Simulation summary

tetragonal niobium trialuminide [I4/mmm], Cd substituting for Al, lowest-energy inequivalent site, rich limits bounded by the elemental phases or spontaneous vacancy formation, competing compounds not considered; DFT (r2SCAN) (remark: not checked against measurements); solution energy of Cd under Nb-rich conditions, relative to bulk Cd: 0.64 eV; solution energy of Cd under Al-rich conditions, relative to bulk Cd: 1.28 eV
reaction Rh(cod)(Cp)* → Rh(cod)* + (Cp)* on Rh(100), cod: 1,5-cyclooctadiene; optB88-vdW//rev-vdW-DF2 (remark: this method puts whole depositions too far uphill); reaction energy relative to isolated adsorbed species, without coadsorbate interactions: -2.57 eV
tetragonal titanium trialuminide [I4/mmm], interstitial He diffusion, at the top of the highest barrier on the 3D diffusion pathway, 2 Ti and 4 Al neighboring He; DFT (r2SCAN) (remark: rough, from a coarse k-mesh); trace of the relaxation volume tensor: 7.2 Å3
gaseous BMe(PH3), name: methyl(phosphine)boron; binary-encounter-Bethe (BEB) theory on G0W0 levels//ωB97X-D3(BJ) (remark: not checked against measurements; a ground state's spin is unsure); total ionisation cross section σ_ion for 8 eV electrons: 0.358 Å²; total ionisation cross section σ_ion for 10 eV electrons: 1.12 Å²; total ionisation cross section σ_ion for 12 eV electrons: 1.75 Å²; total ionisation cross section σ_ion for 15 eV electrons: 2.94 Å²; total ionisation cross section σ_ion for 20 eV electrons: 5.60 Å²; total ionisation cross section σ_ion for 30 eV electrons: 8.97 Å²
bixbyite indium(III) oxide, Mo-O pair (Mo(In)–O(i)), charge +1, C1 symmetry, local vibrational mode: the highest of 6, mainly a stretch of Mo-O; DFT (r2SCAN) (remark: its lab check passed, but had no case like this); ν_harm: 838 cm-1; ¹⁸O-labelled mode wavenumber in the harmonic approximation (label replacing the ¹⁶O of the defect): 812 cm-1; harmonic wavenumber ν̃ with oxygen-18 substituted for one oxygen-16 atom at a distance of 2.40 Å from the defect's oxygen: 830 cm-1
amorphous indium zinc oxide with an atomic In:Zn ratio of 1:5, O atom (bonded to 1 In and 3 Zn; 3.09 Å from the defect) at interstitial H (charge -1; as a hydroxyl; nearest metals Zn at 2.0 Å, Zn at 2.3 Å, Zn at 2.5 Å, Zn at 2.5 Å and Zn at 2.8 Å); DFT (r2SCAN) (remark: such values missed their lab check; a learned potential made the glass; it may ionize in a larger cell; metals trap two of the electrons, and in HSE06 such forms are almost never as stable as charge +1; the sign means little, as η is near 1); NQCC C_Q for ¹⁷O: 2.05 MHz; electric-field-gradient (EFG) asymmetry η: 0.90
bare CoSi2(111), ending in a Si-Co-Si trilayer, I atom (in I2Si; bonded to Si) of reacted SiI4 (split into I2Si (on Co and Si) and 2 × I (on Co and Si)), coverage 0.91 per nm²; PBEsol ΔSCF on r2SCAN+rVV10 geometries (remark: not checked against measurements; other products may be lower); BE(I 3d5/2) + Φ(adsorbate-free surface) − BE(I 3d5/2, I bonded to Si in SiI4 gas): -1.54 eV
amorphous gallium zinc oxide with an atomic Ga:Zn ratio of 1:5, Zn atom (bonded to 4 O at 1.91 to 2.08 Å) (the higher in coupling of 2 such), non-defective cell, melt-quench realization 4; LAK on r2SCAN geometries (remark: such values missed their lab check; a learned potential made the glass); ⁶⁷Zn quadrupolar coupling constant C_Q: 30.6 MHz
trigonally bonded (sp²) a-BN, reaction B-N + H2S → B-SH + H-N of one molecule with one B-N bond, for one 1.46 Å B–N linkage taken as typical, its attacked B starting with 3 bonds to N and its outgoing N with 3 to B at 121° and 129° to the linkage, once the molecule has reacted; r2SCAN+rVV10 (remark: the glass is a bond-switching model); atoms-in-molecules (AIM) charge on the B undergoing attack: 2.14 e; AIM charge on the departing nitrogen atom: -1.92 e; partial charge (Bader) on the molecule's S: -0.59 e; Bader charge on the transferred H atom: 0.40 e
HfZrO4 [Pc], C on O's site next to interstitial H, on the O site with 2 Hf + 2 Zr neighbours at a mean 2.19 Å, net spin 1 μB at charge -2 and 0 μB at charge -3, in a metastable form at charge -2; hybrid DFT (HSE06) (remark: one charge is never the lowest (negative U); such energies were too low in their lab check); vertical PL energy, conduction band electron captured by the defect at q = -2: 1.69 eV; vertical defect-to-conduction-band transition energy, initial charge -3: 3.63 eV
hydrolysis of the Ga–P bond in the GaP cluster model Ga(OH)2(H2O)-PH2 by H2O in aqueous solution, +2 explicit H2O, pure H2O, hydrolysis; r2SCAN-D4/SMD//B3LYP-D4 (remark: this method missed its lab check; includes the metal's uptake of water; the metal may hold too few waters); free energy of the intermediate with respect to the isolated reactants at 25 °C (bond unbroken, no new group on the metal center except water): 1.4 kJ mol⁻¹
a shorted capacitor of polar (Pca21) Hf0.5Zr0.5O2 (001) between Mo(110) electrodes, 8 cation planes thick, ordered alloy, bcc Mo strained to fit the film, abrupt single-domain model, polarization counted from cubic fluorite, polarized from bottom to top, with one added H atom between cation planes 4 and 5 from the bottom, one per 79 Å², neutral cell, planes counted from the interface that the polarization points away from; r2SCAN+rVV10 (remark: not checked against measurements); local density of states at the Fermi energy in cation plane 1: 0.10 per eV per cation; local density of states at the Fermi energy in cation plane 2: 0.0070 per eV per cation; local density of states at the Fermi energy in cation plane 3: 0.00042 per eV per cation; local density of states at the Fermi energy in cation plane 4: 3.7e-05 per eV per cation; local density of states at the Fermi energy in cation plane 5: 5.7e-05 per eV per cation; local density of states at the Fermi energy in cation plane 6: 0.00082 per eV per cation